Computed values

- amorphous Ga-Zn-O with Ga:Zn = 1:2, O atom (bonded to 4 Zn; 3.04 Å from the defect) at an O vacancy (charge 0; the missing O was bonded to 1 Ga and 3 Zn; nearest metals Zn at 1.4 Å, Ga at 1.7 Å, Zn at 2.5 Å, Zn at 2.7 Å and Zn at 2.8 Å): r²SCAN (remark: such values missed their lab check; a learned potential made the glass) ¹⁷O quadrupole coupling constant (C_Q) 4.08 MHz, η (EFG) 0.06
- amorphous In-Ga-O with In:Ga = 2:1, O atom (bonded to 3 In; 3.08 Å from the defect) at an O vacancy with one H 4.4 Å away (charge +1; as H on metal; the missing O was bonded to 1 In and 2 Ga; the metals nearest to the vacant site are Ga at 2.1 Å, Ga at 2.5 Å, In at 2.7 Å, In at 3.1 Å and Ga at 3.2 Å): r²SCAN (remark: such values missed their lab check; a learned potential made the glass) ¹⁷O quadrupole coupling constant (C_Q) -2.29 MHz, η (EFG) 0.82
- amorphous In-Zn-O with In:Zn = 2:1, O atom (bonded to 2 In and 2 Zn; 2.93 Å from the defect) at an O vacancy holding one H (charge +1; as H on metal; the missing O was bonded to 4 In; nearest metals In at 2.1 Å, In at 2.2 Å, In at 2.4 Å, In at 2.8 Å and Zn at 3.7 Å): LAK on r2SCAN geometries (remark: such values missed their lab check; a learned potential made the glass; the structure isn't a minimum in HSE06) ¹⁷O quadrupole coupling constant (C_Q) 3.73 MHz
- am-InGaZnO$_4$, O atom (bonded to 2 Ga and 2 Zn; 2.43 Å from the defect) at an O vacancy holding one H (charge -1; as H on metal; the missing O was bonded to 2 Ga and 1 Zn; nearest metals Ga at 1.4 Å, Zn at 1.9 Å, Ga at 2.3 Å, Ga at 3.0 Å and Zn at 3.4 Å): HSE06 on r2SCAN geometries (remark: such values missed their lab check; a learned potential made the glass; it may ionize in a larger cell; metals trap two of the electrons, and in HSE06 such forms are almost never as stable as charge +1) ¹⁷O quadrupole coupling constant (C_Q) 2.15 MHz
- amorphous In-Ga-Zn oxide (In:Ga:Zn = 1:3:2), O atom (bonded to 1 In and 2 Ga; 2.71 Å from the defect) at an O vacancy (charge 0; the missing O was bonded to 2 In, 1 Ga and 1 Zn; nearest metals In at 1.8 Å, Zn at 1.9 Å, In at 2.3 Å, Zn at 3.2 Å and Ga at 3.2 Å): HSE06 on r2SCAN geometries (remark: such values missed their lab check; a learned potential made the glass; includes a lasting rearrangement of the glass) ¹⁷O quadrupole coupling constant (C_Q) 4.57 MHz
- In-Ga-Zn oxide (amorphous, 2:1:3 metal atomic ratio), O atom (bonded to 1 In and 3 Zn; 3.36 Å from the defect) at an O vacancy (charge +2; the missing O was bonded to 1 Ga and 3 Zn; nearest metals Zn at 2.2 Å, Ga at 2.2 Å, Zn at 2.2 Å, Zn at 2.6 Å and Ga at 3.2 Å): HSE06 on r2SCAN geometries (remark: such values missed their lab check; a learned potential made the glass; includes a lasting rearrangement of the glass) ¹⁷O quadrupole coupling constant (C_Q) -2.06 MHz
- amorphous In-Ga-O with In:Ga = 1:5, O atom (neighbours Ga at 1.84 Å (which has 4 O), Ga at 1.88 Å (4 O), In at 2.15 Å (4 O); 3.6 Å from the defect) at an O vacancy holding one H (charge -1; as H on metal; the missing O was bonded to 1 In and 2 Ga; nearest metals Ga at 1.4 Å, Ga at 1.6 Å, In at 2.4 Å, Ga at 2.8 Å and Ga at 3.4 Å): LAK on r2SCAN geometries (remark: such values missed their lab check; a learned potential made the glass; metals trap two of the electrons, and in HSE06 such forms are almost never as stable as charge +1) ¹⁷O quadrupole coupling constant (C_Q) 4.84 MHz, η (EFG) 0.89
- amorphous Ga-Zn-O with Ga:Zn = 5:1, O atom (bonded to 3 Ga at 1.86 to 1.94 Å), defect-free, quenched sample 3: r²SCAN (remark: such values missed their lab check; a learned potential made the glass; the sign means little, as η is near 1) ¹⁷O quadrupole coupling constant (C_Q) 5.12 MHz, η (EFG) 1
- amorphous Ga-Zn-O with Ga:Zn = 2:1, O atom (bonded to 1 Ga and 2 Zn; 1.60 Å from the defect) at an O vacancy holding two H (charge +2; as one H on metal and a hydroxyl; the missing O was bonded to 2 Ga and 2 Zn; nearest metals Ga at 1.7 Å, Ga at 2.3 Å, Zn at 2.4 Å, Zn at 2.5 Å and Ga at 3.5 Å): LAK on r2SCAN geometries (remark: such values missed their lab check; a learned potential made the glass) ¹⁷O quadrupole coupling constant (C_Q) -2.81 MHz
- amorphous In-Ga oxide (In:Ga = 1:2), O atom (bonded to 3 Ga at 1.84 to 1.90 Å), defect-free, quenched sample 4: r²SCAN (remark: such values missed their lab check; a learned potential made the glass) ¹⁷O quadrupole coupling constant (C_Q) 5.12 MHz, η (EFG) 0.60
- amorphous In-Zn-O with In:Zn = 1:2, O atom (bonded to 2 In and 2 Zn; to 3 In and 2 Zn without the defect; 3.51 Å from the defect) at an O vacancy (charge +2; the missing O was bonded to 2 In and 2 Zn; nearest metals In at 2.4 Å, In at 2.4 Å, Zn at 2.5 Å, Zn at 2.5 Å and Zn at 2.8 Å): HSE06 on r2SCAN geometries (remark: such values missed their lab check; a learned potential made the glass; includes a lasting rearrangement of the glass) ¹⁷O quadrupole coupling constant (C_Q) 2.99 MHz
- amorphous In-Ga oxide (In:Ga = 1:1), O atom (bonded to 1 In and 2 Ga at 1.82 to 2.11 Å) (the higher in coupling of 2 such), defect-free, quenched sample 7: r²SCAN (remark: such values missed their lab check; a learned potential made the glass) ¹⁷O quadrupole coupling constant (C_Q) 5.61 MHz, η (EFG) 0.30
- amorphous In-Zn-O with In:Zn = 1:3, O atom (neighbours Zn at 1.92 Å (which has 4 O), Zn at 1.93 Å (4 O), Zn at 1.97 Å (4 O), Zn at 1.97 Å (3 O); 2.5 Å from the defect) at an O vacancy with one H 2.4 Å away (charge -1; as H on metal; the missing O was bonded to 1 In and 3 Zn; the metals nearest to the vacant site are In at 1.7 Å, Zn at 1.8 Å, Zn at 2.0 Å, Zn at 2.3 Å and In at 3.3 Å): LAK on r2SCAN geometries (remark: such values missed their lab check; a learned potential made the glass; it may ionize in a larger cell; metals trap two of the electrons, and in HSE06 such forms are almost never as stable as charge +1) ¹⁷O quadrupole coupling constant (C_Q) -1.19 MHz, η (EFG) 0.24
- amorphous In-Ga-Zn oxide (In:Ga:Zn = 3:1:2), O atom (bonded to 2 In, 1 Ga and 1 Zn; 3.73 Å from the defect) at an O vacancy (charge 0; the missing O was bonded to 3 In and 1 Ga; nearest metals In at 1.9 Å, In at 2.1 Å, In at 2.3 Å, Ga at 2.9 Å and Zn at 3.3 Å): HSE06 on r2SCAN geometries (remark: such values missed their lab check; a learned potential made the glass; the sign means little, as η is near 1) ¹⁷O quadrupole coupling constant (C_Q) -0.96 MHz
- In-Ga-Zn oxide (amorphous, 5:1:6 metal atomic ratio), O atom (bonded to 3 In and 1 Zn; 3.69 Å from the defect) at two interstitial H from a split H2 (charge 0; as one H on metal and a hydroxyl; the metals nearest to either H are Zn at 1.7 Å, Zn at 1.8 Å, In at 2.7 Å, Zn at 2.7 Å and Zn at 2.7 Å): LAK on r2SCAN geometries (remark: such values missed their lab check; a learned potential made the glass) ¹⁷O quadrupole coupling constant (C_Q) 2.92 MHz
- amorphous Ga-Zn oxide (Ga:Zn = 1:1), O atom (bonded to 2 Ga and 1 Zn at 1.81 to 1.95 Å), defect-free, quenched sample 5: HSE06 on r2SCAN geometries (remark: such values missed their lab check; a learned potential made the glass) ¹⁷O quadrupole coupling constant (C_Q) 4.85 MHz
- In-Ga-Zn oxide (amorphous, 2:3:1 metal atomic ratio), O atom (bonded to 1 In and 2 Ga; to 2 In and 2 Ga without the defect; 2.22 Å from the defect) at an O vacancy holding two H (charge +2; as one H on metal and a hydroxyl; the missing O was bonded to 2 In and 2 Ga; nearest metals Ga at 1.9 Å, Ga at 2.4 Å, In at 2.5 Å, In at 3.0 Å and In at 3.4 Å): r²SCAN (remark: such values missed their lab check; a learned potential made the glass) ¹⁷O quadrupole coupling constant (C_Q) 5.43 MHz, η (EFG) 0.27
- amorphous In-Zn oxide (In:Zn = 5:1), O atom (bonded to 3 In; to 4 In without the defect; 1.57 Å from the defect) at an O vacancy (charge +2; the missing O was bonded to 3 In and 1 Zn; nearest metals Zn at 1.3 Å, In at 2.3 Å, In at 2.4 Å, In at 2.9 Å and Zn at 3.2 Å): r²SCAN (remark: such values missed their lab check; a learned potential made the glass; includes a lasting rearrangement of the glass) ¹⁷O quadrupole coupling constant (C_Q) 4.97 MHz, η (EFG) 0.54
- amorphous Ga-Zn oxide (Ga:Zn = 1:5), O atom (bonded to 3 Ga; 2.74 Å from the defect) at an O vacancy holding two H (charge 0; as two H on metals; the missing O was bonded to 2 Ga and 1 Zn; nearest metals Ga at 1.8 Å, Zn at 2.0 Å, Ga at 2.8 Å, Zn at 3.2 Å and Zn at 3.3 Å): r²SCAN (remark: such values missed their lab check; a learned potential made the glass; includes a lasting rearrangement of the glass) ¹⁷O quadrupole coupling constant (C_Q) 5.08 MHz, η (EFG) 0.48
- amorphous In-Ga-O with In:Ga = 3:1, O atom (bonded to 2 In and 1 Ga at 1.90 to 2.14 Å), defect-free, quenched sample 8: HSE06 on r2SCAN geometries (remark: such values missed their lab check; a learned potential made the glass) ¹⁷O quadrupole coupling constant (C_Q) 4.63 MHz
- In-Ga-Zn oxide (amorphous, 4:1:1 metal atomic ratio), O atom (bonded to 3 In at 2.11 to 2.15 Å), defect-free, quenched sample 7: HSE06 on r2SCAN geometries (remark: such values missed their lab check; a learned potential made the glass) ¹⁷O quadrupole coupling constant (C_Q) 6.00 MHz
- In-Ga-Zn oxide (amorphous, 2:1:2 metal atomic ratio), O atom (bonded to 1 Ga and 2 Zn; 3.02 Å from the defect) at an O vacancy (charge +2; the missing O was bonded to 2 In and 1 Ga; nearest metals Ga at 2.0 Å, In at 2.4 Å, In at 2.4 Å, Zn at 3.1 Å and Ga at 3.3 Å): r²SCAN (remark: such values missed their lab check; a learned potential made the glass) ¹⁷O quadrupole coupling constant (C_Q) 1.60 MHz, η (EFG) 0.54
- amorphous In-Ga-Zn oxide (In:Ga:Zn = 10:1:1), O atom (bonded to 3 In; to 3 In and 1 Zn without the defect; 2.98 Å from the defect) at an O vacancy (charge +2; the missing O was bonded to 2 In and 1 Zn; nearest metals Zn at 1.9 Å, In at 2.2 Å, In at 2.3 Å, In at 3.2 Å and In at 3.5 Å): HSE06 on r2SCAN geometries (remark: such values missed their lab check; a learned potential made the glass) ¹⁷O quadrupole coupling constant (C_Q) 4.21 MHz
- amorphous In-Ga-Zn oxide (In:Ga:Zn = 3:1:1), O atom (bonded to 4 In; 3.10 Å from the defect) at an O vacancy holding one H (charge -1; as H on metal; the missing O was bonded to 3 In and 1 Ga; nearest metals Ga at 1.6 Å, In at 1.8 Å, In at 2.3 Å, In at 2.7 Å and In at 3.4 Å): r²SCAN (remark: such values missed their lab check; a learned potential made the glass; metals trap two of the electrons, and in HSE06 such forms are almost never as stable as charge +1) ¹⁷O quadrupole coupling constant (C_Q) 2.05 MHz, η (EFG) 0.09